| compound | case | theory | remark | ⁷¹Ga C_Q [MHz] | electric field gradient asymmetry parameter |
|---|---|---|---|---|---|
| amorphous InGaZnO4 (cooled at 270 K/ps) | Ga atom (bonded to 4 O; 2.81 Å from the defect) at interstitial H (charge -1; as a hydroxyl; nearest metals In at 2.6 Å, In at 2.7 Å, Ga at 2.8 Å, In at 2.8 Å and In at 3.0 Å) | r2SCAN meta-GGA | such values missed their lab check; a learned potential made the glass; metals trap two of the electrons, and in HSE06 such forms are almost never as stable as charge +1; includes a lasting rearrangement of the glass | 17.5 | 0.18 |